Task: estimate the harmonic transition-state theory on optB88-vdW//rev-vdW-DF2 result for the reaction Ni(PF3)4* → Ni(PF3)3* + PF3* on Ni/Si-terminated NiSi(111) precovered with 2.6 N(CH3)2 per nm² (simulation cell of 1.54 nm² in the surface plane) (remark: the same calculation in rev-vdW-DF2 missed its lab check on clean surfaces' barriers; no saddle was found on the path; may be too fast, as any rise to the separated fragments isn't counted).
Answer: lg(k_fwd/s⁻¹) at 200 °C 4.1, lg(k_fwd/s⁻¹) at 300 °C 6.0, lg(k_fwd/s⁻¹) at 400 °C 7.3 and log10 of the probability of reaction per impinging gas molecule at 300 °C, provided the layer does not block it -4.8

Task: estimate the harmonic transition-state theory on rev-vdW-DF2 result for the reaction MoO(PhEt)* → MoO* + PhEt* on Mo(321) (PhEt: ethylbenzene) (remark: this method missed its lab check on barriers; an adsorbate's ring lies on the surface, and has nearly left its metal).
Answer: lg(k_fwd/s⁻¹) at 200 °C 4.3, lg(k_fwd/s⁻¹) at 300 °C 5.8 and lg(k_fwd/s⁻¹) at 400 °C 6.8

Task: estimate the harmonic transition-state theory on rev-vdW-DF2 result for the reaction Ir(CH2CHCH2)3* → Ir(CH2CHCH2)2(CH2CCH2)* + H* on Ir(211) precovered with 7.7 O per nm² (1.82 nm² cell) (remark: this method missed its lab check on clean surfaces' barriers; may be too fast, as any rise to the separated fragments isn't counted).
Answer: lg(k_fwd/s⁻¹) at 200 °C 1.8, lg(k_fwd/s⁻¹) at 300 °C 3.6, lg(k_fwd/s⁻¹) at 400 °C 4.8 and log10 of the probability of reaction per impinging gas molecule at 300 °C, provided the layer does not block it 0.0

Q: What does harmonic transition-state theory on optB88-vdW//rev-vdW-DF2 give for the surface reaction CH3C_ads → CH3_ads + C_ads over Rh(100) (remark: the same calculation in rev-vdW-DF2 missed its lab check on barriers)?
A: The lg(k_fwd/s⁻¹) at 200 °C is 0.8, the lg(k_fwd/s⁻¹) at 300 °C is 3.0, the lg(k_fwd/s⁻¹) at 400 °C is 4.5 and the log₁₀(k_−1/s⁻¹), reverse step, per site with θ = 1 for each reacting adsorbate, T = 300 °C is 4.4.

Q: What does harmonic transition-state theory on rev-vdW-DF2 give for the reaction Co(CO)3(NO)* → Co(CO)2(NO)* + CO* on Al/Co-terminated CoAl(110) precovered with 3.3 C2H5 per nm² (simulation cell of 0.91 nm² in the surface plane) (remark: this method missed its lab check on clean surfaces' barriers; the saddle has no imaginary mode on a rigid slab; may be too fast, as any rise to the separated fragments isn't counted; further bonds break past the saddle)?
A: The lg(k_fwd/s⁻¹) at 200 °C is 10.8, the lg(k_fwd/s⁻¹) at 300 °C is 11.2, the lg(k_fwd/s⁻¹) at 400 °C is 11.4 and the log10 of the probability of reaction per impinging gas molecule at 300 °C, provided the layer does not block it is 0.0.

Q: What does harmonic transition-state theory on r2SCAN+rVV10//rev-vdW-DF2 give for the dissociation of adsorbed N2O into adsorbed NO and N on CO-precovered Ru(0001) (9.8 CO per nm²) (simulation cell of 1.02 nm² in the surface plane) (remark: the same calculation in rev-vdW-DF2 missed its lab check on clean surfaces' barriers; the barrier may be too high, as the path starts above the reactants' lowest state)?
A: The lg(k_fwd/s⁻¹) at 200 °C is 9.8, the lg(k_fwd/s⁻¹) at 300 °C is 10.1, the lg(k_fwd/s⁻¹) at 400 °C is 10.4, the log₁₀(k_−1/s⁻¹), reverse step, per site with θ = 1 for each reacting adsorbate, T = 300 °C is -4.6 and the log10 of the probability of reaction per impinging gas molecule at 300 °C, provided the layer does not block it is 0.0.

Q: What does harmonic transition-state theory on rev-vdW-DF2 give for the reaction H2* + Cl* → HCl* + H* on Si-terminated tetragonal WSi2(112) precovered with 8.0 Cl per nm² (1.24 nm² cell) (remark: this method missed its lab check on clean surfaces' barriers; the surface itself rearranges; the layer rearranges into a lower form than its reference; the layer has a lower arrangement that the search missed; the barrier may be too high, as the path starts above the reactants' lowest state; may include a further rebuilding of the surface; DFT didn't follow the whole path)?
A: The log₁₀(k_1/s⁻¹), forward step, per site with θ = 1 for each adsorbed reactant, T = 200 °C is -5.6, the log₁₀(k_1/s⁻¹), forward step, per site with θ = 1 for each adsorbed reactant, T = 300 °C is -3.1 and the log₁₀(k_1/s⁻¹), forward step, per site with θ = 1 for each adsorbed reactant, T = 400 °C is -1.3.

Q: What does harmonic transition-state theory on r2SCAN+rVV10//rev-vdW-DF2 give for the reaction Hacac* → acac* + H* on Co/Si-terminated CoSi2(110) (Hacac: acetylacetone (enol), acac: acetylacetonate) (remark: the same calculation in rev-vdW-DF2 missed its lab check on barriers)?
A: The lg(k_fwd/s⁻¹) at 200 °C is 8.7, the lg(k_fwd/s⁻¹) at 300 °C is 9.5, the lg(k_fwd/s⁻¹) at 400 °C is 10.2, the log₁₀(k_−1/s⁻¹), reverse step, per site with θ = 1 for each reacting adsorbate, T = 300 °C is 3.8 and the log10 γ at 300 °C, γ = reaction probability per gas-surface collision is 0.0.

Task: estimate the harmonic transition-state theory on r2SCAN+rVV10//rev-vdW-DF2 result for the reaction Ti(N(CH3)2)2Cl2* → Ti(N(CH3)2)2Cl* + Cl* on Si-terminated C54-TiSi2(111) precovered with 17.6 Ti per nm² (simulation cell of 1.36 nm² in the surface plane) (remark: the same calculation in rev-vdW-DF2 missed its lab check on clean surfaces' barriers; the program warned about an electronic state; an adsorbed state may be short-lived; it may split as it lands; may be too fast, as any rise to the separated fragments isn't counted).
Answer: lg(k_fwd/s⁻¹) at 200 °C 11.2, lg(k_fwd/s⁻¹) at 300 °C 11.6 and lg(k_fwd/s⁻¹) at 400 °C 11.9

Q: What does harmonic transition-state theory on optB88-vdW//rev-vdW-DF2 give for the reaction Ru(C6H6)(chd)* → Ru(C6H6)* + chd* on Al-terminated RuAl(100) precovered with 1.2 chd per nm² (1.61 nm² cell, chd: 1,3-cyclohexadiene) (remark: the same calculation in rev-vdW-DF2 missed its lab check on clean surfaces' barriers; no saddle, and the path may rise further; may be too fast, as any rise to the separated fragments isn't counted)?
A: The lg(k_fwd/s⁻¹) at 200 °C is -19.0, the lg(k_fwd/s⁻¹) at 300 °C is -13.6, the lg(k_fwd/s⁻¹) at 400 °C is -9.8 and the log10 of the probability of reaction per impinging gas molecule at 300 °C, provided the layer does not block it is -23.0.

Q: What does harmonic transition-state theory on RPBE//rev-vdW-DF2 give for the reaction MoO2Cl2* → MoOCl2* + O* on Si-terminated tetragonal MoSi2(112) precovered with 5.6 I per nm² (1.24 nm² cell) (remark: the surface itself rearranges; the layer rearranges into a higher form than its reference, and a lower one may exist; the search may have missed a lower arrangement of the layer; may be too fast, as any rise to the separated fragments isn't counted; the reactant is unbound in this method, so this means little)?
A: The lg(k_fwd/s⁻¹) at 200 °C is 7.4, the lg(k_fwd/s⁻¹) at 300 °C is 8.4 and the lg(k_fwd/s⁻¹) at 400 °C is 9.1.

Task: estimate the harmonic transition-state theory on rev-vdW-DF2 result for the reaction CoCp2* → Co(Cp)* + (Cp)* on Co/Si-terminated CoSi(100) precovered with 1.9 (Cp) per nm² (simulation cell of 1.56 nm² in the surface plane) (remark: this method missed its lab check on clean surfaces' barriers; a lower path may have been missed; DFT didn't follow the whole path; may be too fast, as any rise to the separated fragments isn't counted).
Answer: lg(k_fwd/s⁻¹) at 200 °C -5.8, lg(k_fwd/s⁻¹) at 300 °C -2.6, lg(k_fwd/s⁻¹) at 400 °C -0.4 and log10 of the probability of reaction per impinging gas molecule at 300 °C, provided the layer does not block it -9.3

Q: What does harmonic transition-state theory on RPBE//rev-vdW-DF2 give for *CH3CH(CH3)OH → *CH3CH(CH2)OH + *H over Pt(111) (remark: the reactant is unbound in this method, so this means little)?
A: The lg(k_fwd/s⁻¹) at 200 °C is 2.1, the lg(k_fwd/s⁻¹) at 300 °C is 3.8 and the lg(k_fwd/s⁻¹) at 400 °C is 5.1.

Task: estimate the harmonic transition-state theory on RPBE//rev-vdW-DF2 result for the surface reaction CH3O_ads → CH3_ads + O_ads on HfN(100), Hf/N termination.
Answer: lg(k_fwd/s⁻¹) at 200 °C -9.4, lg(k_fwd/s⁻¹) at 300 °C -5.6, lg(k_fwd/s⁻¹) at 400 °C -3.0 and log₁₀(k_−1/s⁻¹), reverse step, per site with θ = 1 for each reacting adsorbate, T = 300 °C -12.7

Q: What does harmonic transition-state theory on RPBE//rev-vdW-DF2 give for the reaction MoCl* → Mo* + Cl* on Si-terminated Mo3Si(110) precovered with 5.9 O per nm² (simulation cell of 1.35 nm² in the surface plane) (remark: the barrier may be too high, as the path starts above the reactants' lowest state; the layer rearranges into a higher form than its reference, and a lower one may exist)?
A: The lg(k_fwd/s⁻¹) at 200 °C is 0.6, the lg(k_fwd/s⁻¹) at 300 °C is 2.6 and the lg(k_fwd/s⁻¹) at 400 °C is 4.0.

Q: What does harmonic transition-state theory on r2SCAN+rVV10//rev-vdW-DF2 give for CH3C(O)CHC(CH2)O* → CH3CCHC(CH2)O* + O* on the Al-terminated NiAl(100) surface (remark: the same calculation in rev-vdW-DF2 missed its lab check on barriers)?
A: The lg(k_fwd/s⁻¹) at 200 °C is 8.1, the lg(k_fwd/s⁻¹) at 300 °C is 9.0, the lg(k_fwd/s⁻¹) at 400 °C is 9.7 and the log₁₀(k_−1/s⁻¹), reverse step, per site with θ = 1 for each reacting adsorbate, T = 300 °C is 5.8.

Task: estimate the harmonic transition-state theory on r2SCAN+rVV10//rev-vdW-DF2 result for the reaction SiCl2CH3* → CH3* + SiCl2* on Si/Ti-terminated Ti5Si3(0001) (remark: the same calculation in rev-vdW-DF2 missed its lab check on barriers; run without spin, with rev-vdW-DF2's change with spin added; the program warned about an electronic state).
Answer: lg(k_fwd/s⁻¹) at 200 °C -6.2, lg(k_fwd/s⁻¹) at 300 °C -2.7, lg(k_fwd/s⁻¹) at 400 °C -0.2 and log₁₀(k_−1/s⁻¹), reverse step, per site with θ = 1 for each reacting adsorbate, T = 300 °C -6.8

Task: estimate the harmonic transition-state theory on rev-vdW-DF2 result for the reaction AlH2(CH3O)* → AlH2* + CH3O* on Al-terminated D023-ZrAl3(110) (remark: this method missed its lab check on barriers).
Answer: lg(k_fwd/s⁻¹) at 200 °C 5.3, lg(k_fwd/s⁻¹) at 300 °C 6.6, lg(k_fwd/s⁻¹) at 400 °C 7.5, log₁₀(k_−1/s⁻¹), reverse step, per site with θ = 1 for each reacting adsorbate, T = 300 °C 8.5 and log10 γ at 300 °C, γ = reaction probability per gas-surface collision 0.0

Task: estimate the harmonic transition-state theory on RPBE//rev-vdW-DF2 result for the reaction Al(CH3)2Cl* → Al(CH3)Cl* + CH3* on Al-terminated γ-TiAl(110) precovered with 8.8 CH3 per nm² (simulation cell of 1.37 nm² in the surface plane) (remark: the surface itself rearranges; the layer rearranges into a lower form than its reference; an adsorbed state may be short-lived; the layer has a lower arrangement that the search missed; the barrier may be too high, as the path starts above the reactants' lowest state; the saddle has no imaginary mode on a rigid slab; counts from the reactant's rearranged layer; the top may be too high, as its layer is in a higher form than the reactant's; the search may have missed a lower arrangement of the layer; may include a further rebuilding of the surface; the layer is metastable; DFT didn't follow the whole path; may be too fast, as any rise to the separated fragments isn't counted; the reactant is unbound in this method, so this means little).
Answer: lg(k_fwd/s⁻¹) at 200 °C 6.6, lg(k_fwd/s⁻¹) at 300 °C 7.6 and lg(k_fwd/s⁻¹) at 400 °C 8.3

Q: What does harmonic transition-state theory on rev-vdW-DF2 give for SiBr2* → SiBr* + Br* on the Si-terminated Mo5Si3(110) surface (remark: this method missed its lab check on barriers)?
A: The lg(k_fwd/s⁻¹) at 200 °C is 6.6, the lg(k_fwd/s⁻¹) at 300 °C is 7.7, the lg(k_fwd/s⁻¹) at 400 °C is 8.4, the log₁₀(k_−1/s⁻¹), reverse step, per site with θ = 1 for each reacting adsorbate, T = 300 °C is 3.6 and the log10 γ at 300 °C, γ = reaction probability per gas-surface collision is 0.0.

Task: estimate the harmonic transition-state theory on rev-vdW-DF2 result for the reaction Pt(CH3)2(Cp)* → Pt(CH3)(Cp)* + CH3* on Si-terminated PtSi(011) (axes b < a < c) (remark: this method missed its lab check on barriers).
Answer: lg(k_fwd/s⁻¹) at 200 °C 7.6, lg(k_fwd/s⁻¹) at 300 °C 8.5 and lg(k_fwd/s⁻¹) at 400 °C 9.1

Q: What does harmonic transition-state theory on optB88-vdW//rev-vdW-DF2 give for the reaction Al(N(CH3)2)3Cl* → Al(N(CH3)2)3* + Cl* on Al/Cu-terminated η2-CuAl(001) (axes b < c < a) (remark: the same calculation in rev-vdW-DF2 missed its lab check on barriers)?
A: The lg(k_fwd/s⁻¹) at 200 °C is 2.4, the lg(k_fwd/s⁻¹) at 300 °C is 4.5, the lg(k_fwd/s⁻¹) at 400 °C is 5.9 and the log₁₀(k_−1/s⁻¹), reverse step, per site with θ = 1 for each reacting adsorbate, T = 300 °C is 3.4.

Task: estimate the harmonic transition-state theory on rev-vdW-DF2 result for the reaction NbBr5* → NbBr4* + Br* on Si-terminated NbSi2(10-12) precovered with 16.9 Nb per nm² (1.53 nm² cell) (remark: this method missed its lab check on clean surfaces' barriers; the surface itself rearranges; a bond is so stretched that an adsorbate may be little more than its pieces; the layer rearranges into a lower form than its reference; an adsorbed state may be short-lived; it may split as it lands; counts from the reactant's rearranged layer; the layer is metastable; only an estimate, as no saddle converged; may be too fast, as any rise to the separated fragments isn't counted).
Answer: lg(k_fwd/s⁻¹) at 200 °C 12.8, lg(k_fwd/s⁻¹) at 300 °C 12.7 and lg(k_fwd/s⁻¹) at 400 °C 12.6